According to diffusion Monte Carlo on cohesion (with LDA's fixed nodes), cubic Ca3PCl3 has an atomisation energy per atom calculated with diffusion QMC of 4.10 eV per atom.
At the diffusion Monte Carlo on cohesion (with LDA's fixed nodes) level, ZrSeS in P3m1, No. 156 shows an atomisation energy per atom calculated with diffusion QMC of 5.513 eV per atom.
According to diffusion Monte Carlo on cohesion (with LDA's fixed nodes), ZrSe2S in P21/m, No. 11 has an atomisation energy per atom calculated with diffusion QMC of 4.87 eV per atom.
According to diffusion Monte Carlo on cohesion (with LDA's fixed nodes), orthorhombic CsCaI3 has an atomisation energy per atom calculated with diffusion QMC of 3.24 eV per atom.
According to diffusion Monte Carlo on cohesion (with LDA's fixed nodes), orthorhombic CaZrO3 in Pnma, No. 62 has an atomisation energy per atom calculated with diffusion QMC of 6.77 eV per atom.
According to diffusion Monte Carlo on cohesion (with LDA's fixed nodes), (BrOF2)(AsF6) in Pna21, No. 33 has an atomisation energy per atom calculated with diffusion QMC of 2.74 eV per atom.
At the diffusion Monte Carlo on cohesion (with LDA's fixed nodes) level, Ba3As14 in P21/c, No. 14 shows an atomisation energy per atom calculated with diffusion QMC of 3.23 eV per atom.
At the diffusion Monte Carlo on cohesion (with LDA's fixed nodes) level, As2S5 in Fdd2, No. 43 shows an atomisation energy per atom calculated with diffusion QMC of 2.94 eV per atom.
According to diffusion Monte Carlo on cohesion (with LDA's fixed nodes), CaBeO2 in P3121, No. 152 has an atomisation energy per atom calculated with diffusion QMC of 5.76 eV per atom.
According to diffusion Monte Carlo on cohesion (with LDA's fixed nodes), α-B6O has an atomisation energy per atom calculated with diffusion QMC of 6.28 eV per atom.
At the diffusion Monte Carlo on cohesion (with LDA's fixed nodes) level, Cs2KSbF6 in Fm-3m shows an atomisation energy per atom calculated with diffusion QMC of 3.79 eV per atom.
At the diffusion Monte Carlo on cohesion (with LDA's fixed nodes) level, SiTe in Cmc21, No. 36 shows an atomisation energy per atom calculated with diffusion QMC of 3.644 eV per atom.